DFT results

HSE06 predicts that H interstitial defect in the vicinity of the orthorhombic HfO2(100)/a-SiO2 interface (d = 1.5 Å from interface 2 into a-SiO2, bonding: 1 O (q = +1), 1 Hf + 1 Si (q = -1)) (remark: one site in one model; the H stays a proton, with its electrons on the stack's own atoms; this method missed its lab check) has an isotropic part of the 29Si hyperfine tensor at the atom with the largest spin, charge state 0 of -1090.7 MHz.
HSE06 predicts that O interstitial close to the Si(001)/HfSiO4 interface (0.5 Å deep on the Si side of interface 2, lower Si(001)/HfSiO4, 3 Si bonds at q = +2, 2 Si bonds at q = -2) (remark: one site in one model; its rebonding leaves an atom further out short of a bond; this method missed its lab check) has an isotropic part of the 29Si hyperfine tensor at the atom with the largest spin, charge state -1 of -194.0 MHz.
HSE06 gives a complex of one nitrogen vacancy and 2 hydrogen atoms near the interface of Si2N2O on Si(001) (distance from interface 1 into the Si: 0.2 Å) (remark: one site in one model; the passivant doesn't stay bonded at the defect; the defect moves or rebonds away from this site; this method missed its lab check) an isotropic part of the 29Si hyperfine tensor at the atom with the largest spin, charge state +2 of -255.5 MHz.
HSE06 predicts that an O vacancy near the interface of SiO2 on Si(110) (2.6 Å into the amorphous SiO2 from interface 2, at a site bonded to 2 Si) (remark: one site in one model; the carrier is trapped on other atoms nearby; its rebonding leaves an atom further out short of a bond; this method missed its lab check) has an isotropic part of the 29Si hyperfine tensor at the atom with the largest spin, charge state +1 of -275.7 MHz.